First-principles data

Compound; System; Theory; Remark; Reaction energy of the ligand's uptake [eV]
six-coordinated surface site of GaF3(01-12); reaction Ga* + F* + Si(CH3)3(OCH3)(g) → Ga(OCH3)* + SiF(CH3)3(g) at a top Ga atom (originally bonded to 6 F), 2.01 nm^2 surface supercell; r²SCAN+rVV10; "not checked against measurements; a state may be metastable"; -0.77
InF3(01-12); reaction In* + PEt3(g) → In(PEt3)* at a top In atom (originally bonded to 6 F), 1.17 nm^2 surface supercell; rev-vdW-DF2//r²SCAN+rVV10; not checked against measurements; -1.56
fluorinated (-111) facet of m-HfO2 carrying 18.3 F per square nanometre; "reaction HfBr* + F* + HBr(g) → HfBr2* + HF(g) at a top Hf atom (originally bonded to 6 F; already out on the surface, 6.3 Å from its lattice site), reconstructed surface, 1.31 nm² cell"; rev-vdW-DF2//r²SCAN+rVV10; "not checked against measurements; the surface has many rebuilt forms, and lower ones may exist; the surface is metastable, as it has a lower form"; 0.29
MgF2(110); reaction Mg* + F* + NH3(g) → Mg(NH2)* + HF(g) at a top Mg atom (originally bonded to 5 F), 1.58 nm² cell; r²SCAN+rVV10; "not checked against measurements; a state may be metastable"; 1.84
fluorinated anatase TiO2(101), with 10.3 F per nm²; reaction TiI* + F* + HI(g) → TiI2* + HF(g) at a top Ti atom (originally bonded to 4 O and 2 F), 1.16 nm² cell; HSE06-D3(BJ)//r²SCAN+rVV10; "not checked against measurements; a state may be metastable"; 0.34
ZnF2(101); reaction Zn* + F* + Hhfac(g) → Zn(hfac)* + HF(g) at a top Zn atom (originally bonded to 5 F), 1.32 nm^2 surface supercell; rev-vdW-DF2//r²SCAN+rVV10; not checked against measurements; -0.42
fluorine-terminated bixbyite-type Y2O3(111) with a F surface density of 3.1 nm⁻²; reaction Y(NMe2)* + F* + Ga(NMe2)3(g) → Y(NMe2)2* + GaF(NMe2)2(g) at a top Y atom (originally bonded to 3 O and 3 F), 1.94 nm^2 surface supercell; rev-vdW-DF2//r²SCAN+rVV10; "not checked against measurements; a state may be metastable"; 1.40
β-Si3N4(0001) slab whose surface carries 6.0 F atoms and 6.0 NH species per nm²; reaction Si* + F* + CH3SH(g) → Si(SCH3)* + HF(g) at a top Si atom (originally bonded to 3 N and 1 F), 1.50 nm^2 surface supercell; RPBE//r²SCAN+rVV10; not checked against measurements; 1.17